DFT results

the reaction Rh(cod)(Cp)* → Rh(cyclo[CH2CH2CHCHCH2CHCHCH])(Cp)* + H* on Rh(111) precovered with 7.6 CO per nm² (1.57 nm² cell, cod: 1,5-cyclooctadiene) was studied in harmonic transition-state theory on r2SCAN+rVV10//rev-vdW-DF2 (remark: the same calculation in rev-vdW-DF2 missed its lab check on clean surfaces' barriers; the barrier may be too high, as the path starts above the reactants' lowest state; the slab's lower magnetic state isn't used; may be too fast, as any rise to the separated fragments isn't counted), where its log10 of the forward rate constant in s⁻¹ (200 °C) equals 0.7, its log10 of the forward rate constant in s⁻¹ (300 °C) equals 3.0 and its log10 of the forward rate constant in s⁻¹ (400 °C) equals 4.6.
the elementary step (CH3)2NNH2* → N(CH3)2* + NH2* over Mo(110) in the presence of 1.8 preadsorbed CH2CHCHCH2 species per nm² (slab area 1.12 × 10⁻¹⁴ cm² per cell) was studied in harmonic transition-state theory on optB88-vdW//rev-vdW-DF2 (remark: the same calculation in rev-vdW-DF2 missed its lab check on clean surfaces' barriers; the layer has a lower arrangement that the search missed; may be too fast, as any rise to the separated fragments isn't counted), where its log10 of the forward rate constant in s⁻¹ (200 °C) equals 13.0, its log10 of the forward rate constant in s⁻¹ (300 °C) equals 13.1 and its log10 of the forward rate constant in s⁻¹ (400 °C) equals 13.1.